Simulation summary

According to HSE06 ΔSCF on r²SCAN+rVV10 geometries, a Cl atom (in Cl5Ga2; bonded to Ga; accepting an H bond from O; Cl-Ga 2.18 Å; one of 2 alike) of the adsorbed product of the step O-H* + Ga2Cl6 → O-Ga2Cl5* + HCl on hydroxyl-covered (0001) face of alpha-Al2O3 bearing 15.3 bridged OH groups per square nanometre (adsorption density 0.73 nm⁻²) (remark: its lab check passed, but had no case like this; the product may have lower forms) has a Cl 2p3/2 core ionization energy (relative to the vacuum level of the surface with no adsorbate, calibrated using one experimental peak) of 202.84 eV.
According to HSE06 ΔSCF on r²SCAN+rVV10 geometries, a Cl atom (bonded to 2 Ga of the surface) of reacted Si2Cl6 (split into Cl4Si2 (on Ga and N) and 2 × Cl (on Ga)) on clean GaN(10-10) slab (adsorption density 1.01 nm⁻²) (remark: its lab check passed, but had no case like this; other products may be lower) has a Cl 2p3/2 core ionization energy (relative to the vacuum level of the surface with no adsorbate, calibrated using one experimental peak) of 203.93 eV.
At the PBEsol ΔSCF on r²SCAN+rVV10 geometries level, a Cl atom (in AlCl2; bonded to Al) of reacted AlCl3 (split into AlCl2 (on Hf and O) and Cl (on Hf)) on bare monoclinic HfO2(001) (coverage 0.95 per nm²) (remark: its lab check passed, but had no case like this; the surface is metastable, as it has a lower form; other products may be lower) shows a Cl 2p3/2 core ionization energy (relative to the vacuum level of the surface with no adsorbate, calibrated using one experimental peak) of 204.07 eV.
According to r²SCAN ΔSCF on r²SCAN+rVV10 geometries, a Cl atom (in Cl3Si; bonded to Si) of the adsorbed product of the step SiCl4 → SiCl3* + Cl* on bare Rh(111) (coverage 1.01 per nm²) (remark: its lab check passed, but had no case like this; the product may have lower forms) has a binding energy of the Cl 2p3/2 photoemission line (zero at the Fermi level, calibrated using one measured line) of 199.09 eV.